compound	symmetry	system	lab value	method	remark	result
zinc-blende GaSb	F-43m	(110) surface, 4.3 Å film	electron affinity 4.06 eV (single crystal, (110) face, photoelectric threshold minus gap)	HSE06@PBE	-	electron affinity χ 3.58 eV
Ta2Nb3N5	P-6m2	C substituting for N (next to 3 Nb and 3 Ta), 20% C	-	DFT-PBEsol	-	lattice parameter along the a axis 2.950 angstrom; c 14.28 angstrom; mean distance between the dopant and its 6 nearest neighbours 2.214 angstrom; change in average atomic volume 1.041 %
ZrPtSi2	Pmc21	-	-	DFT-r2SCAN	-	near-Fermi-level density of states (DOS, window half-width ≈ 0.4 eV) 0.454 states/eV per atom
palladium diphosphide (PdP2)	C2/c	-	-	DFT (LDA)	-	formation energy -0.51 eV per atom
rubidium magnesium hydride (RbMgH3)	Pm-3m	neutral vacant H site, 40 atoms per supercell	-	PBEsol+D3(BJ)	doubtful: a missing or small moment may come from starting with too little spin, or none	cell spin magnetic moment 0.000 Bohr magnetons; highest spin moment of any atom 0.000 Bohr magnetons
Hf3Ti3Cr2N8	Immm	-	-	PET-OMat-S (machine-learned potential)	-	volume 10.4 Å³/atom
Y3In2N5	R-3m	Zn substituting for In, 1 in 6	-	DFT-r2SCAN	-	ΔE_sub 1.69 eV
ZrTeSe	-	sheet	-	DFT (LDA)	doubtful: it includes the strain energy of another functional's geometry	mixing energy relative to isostructural ZrSe2 and ZrTe2 sheets 3.802 meV per atom